DFT results

According to LAK on r²SCAN geometries, an O atom (bonded to 3 In and 1 Ga; 2.56 Å from the defect) at an O vacancy (charge +2; the missing O was bonded to 1 In and 2 Ga; nearest metals Ga at 1.8 Å, In at 2.1 Å, Ga at 2.6 Å, Ga at 3.2 Å and In at 3.3 Å) in amorphous indium-gallium oxide (1:2 In:Ga) (remark: such values missed their lab check; a learned potential made the glass; includes a lasting rearrangement of the glass) has an oxygen-17 quadrupolar coupling C_Q of -3.65 MHz.
At the r²SCAN with semicore states level, an O atom (bonded to 1 In and 2 Zn at 1.90 to 2.05 Å) in amorphous In-Ga-Zn oxide (In:Ga:Zn = 5:1:3) (defect-free, quenched sample 5) (remark: such values missed their lab check; a learned potential made the glass) shows an oxygen-17 quadrupolar coupling C_Q of 4.45 MHz.
According to HSE06 on r²SCAN geometries, an O atom (of a hydroxyl; neighbours Zn at 1.98 Å (which has 4 O), In at 2.10 Å (5 O); H at 0.973 Å; 0.97 Å from the defect) at interstitial H (charge +1; as a hydroxyl; nearest metals Zn at 2.4 Å, In at 2.6 Å, In at 2.7 Å, In at 2.8 Å and In at 3.4 Å) in amorphous 3:1:1 indium-gallium-zinc oxide (remark: such values missed their lab check; a learned potential made the glass; the sign means little, as η is near 1) has an oxygen-17 quadrupolar coupling C_Q of 6.09 MHz and an asymmetry parameter η of the electric field gradient tensor of 0.94.
At the HSE06 on r²SCAN geometries level, an O atom (bonded to 3 In; 3.36 Å from the defect) at an O vacancy (charge 0; the missing O was bonded to 3 In; nearest metals In at 1.6 Å, In at 2.2 Å, In at 2.6 Å, In at 2.8 Å and Ga at 3.0 Å) in amorphous In-Ga oxide (In:Ga = 3:1) (remark: such values missed their lab check; a learned potential made the glass) shows an oxygen-17 quadrupolar coupling C_Q of 4.94 MHz.
According to r²SCAN, an O atom (bonded to 2 In and 2 Ga; 3.00 Å from the defect) at interstitial H (charge -1; as H on metal; nearest metals In at 1.7 Å, In at 3.0 Å, Ga at 3.1 Å, Ga at 3.3 Å and Ga at 3.6 Å) in amorphous In-Ga-Zn oxide (In:Ga:Zn = 2:3:1) (remark: such values missed their lab check; a learned potential made the glass; usually not the lowest form at this charge) has an oxygen-17 quadrupolar coupling C_Q of -3.19 MHz and an asymmetry parameter η of the electric field gradient tensor of 0.64.
At the HSE06 on r²SCAN geometries level, an O atom (bonded to 1 In and 2 Ga; 3.09 Å from the defect) at interstitial H (charge -1; as H on metal; nearest metals Ga at 1.6 Å, In at 2.5 Å, In at 2.8 Å, In at 3.0 Å and Ga at 3.2 Å) in amorphous In-Ga oxide (In:Ga = 2:1) (remark: such values missed their lab check; a learned potential made the glass; usually not the lowest form at this charge) shows an oxygen-17 quadrupolar coupling C_Q of 4.69 MHz.
According to LAK on r²SCAN geometries, an O atom (of a hydroxyl; neighbours Zn at 2.17 Å (which has 5 O), In at 2.19 Å (5 O), In at 2.34 Å (6 O); H at 0.969 Å; 0.97 Å from the defect) at interstitial H (charge +1; as a hydroxyl; nearest metals Zn at 2.5 Å, In at 2.6 Å, In at 2.6 Å, In at 3.0 Å and Zn at 3.2 Å) in amorphous In-Zn oxide (In:Zn = 5:1) (remark: such values missed their lab check; a learned potential made the glass) has an oxygen-17 quadrupolar coupling C_Q of -6.60 MHz and an asymmetry parameter η of the electric field gradient tensor of 0.24.
According to LAK on r²SCAN geometries, an O atom (bonded to 1 In and 2 Zn at 1.91 to 2.02 Å) in amorphous 2:1:3 indium-gallium-zinc oxide (defect-free, quenched sample 5) (remark: such values missed their lab check; a learned potential made the glass) has an oxygen-17 quadrupolar coupling C_Q of 4.33 MHz.